Calculated properties

r²SCAN run on FeNiGaAl (F-43m) finished: avg. Bader charge (Fe) = -0.78 e, avg. Bader charge (Ni) = -1.05 e, avg. Bader charge (Ga) = 0.05 e, avg. Bader charge (Al) = 1.77 e
r2SCAN+rVV10 run on ordered K2.5Li0.5As (P63/mmc) finished: in-plane (ab) hole effective mass = 2.9 mₑ, hole eff. mass (c direction) = 21 mₑ
r²SCAN run on Mg4IrPd3 (P4/mmm), 193Ir Mössbauer parameters finished: Ir isomer shift δ (vs. Ir metal) = -0.33 mm/s
r²SCAN run on La3Ag2Al4 (C2/m) finished: interband imaginary permittivity ε″ at 0.5 eV = 29, interband imaginary permittivity ε″ at 0.75 eV = 34, interband imaginary permittivity ε″ at 1 eV = 38, interband imaginary permittivity ε″ at 1.25 eV = 34, interband imaginary permittivity ε″ at 1.5 eV = 27, interband imaginary permittivity ε″ at 2 eV = 22
r²SCAN run on ReAlSi (P4/nmm) finished: average QTAIM atomic volume of Re = 22.7 Å^3, average QTAIM atomic volume of Al = 6.8 Å^3, average QTAIM atomic volume of Si = 11.0 Å^3
r²SCAN run on Cs2EuV4O12 (P4/mmm) finished: E_f = -2.70 eV/atom
HSE06 run on Rb4PdSbCl12 (P4/mmm) finished: calculated band gap = 0.00 eV
r2SCAN+U run on Sr2HfVO6 (C2/m) finished: electron effective mass along a = 0.78 mₑ, electron effective mass along b = 0.80 mₑ
r2SCAN+U run on Cu3RuF8 (P21) finished: D(EF) = 0.31 per eV per atom
r²SCAN run on RhCu6Au2 (P6/mmm) finished: ħω_p = 5.09 eV, root-mean-square Fermi velocity = 5.66 ×10⁵ m/s, product of electrical resistivity ρ and carrier mean free path λ = 11.8 ×10⁻¹⁶ Ω m², minimum plasma frequency = 4.54 eV, maximum plasma energy ħω_p = 6.04 eV, ρ0λ along the best axis = 7.40 ×10⁻¹⁶ Ω m²
r2SCAN+U run on RbSrPu2I8 (P2/m) finished: Sr-4d N(EF) per eV per Sr atom = 0.011, Pu-6d N(EF) per eV per Pu atom = 0.015, Pu-5f N(EF) per eV per Pu atom = 2.97, I-5p N(EF) per eV per I atom = 0.029
r²SCAN run on La3CoAg2 (Cmmm) finished: interband imaginary permittivity ε″ at 3 eV = 11, interband imaginary permittivity ε″ at 5 eV = 4.1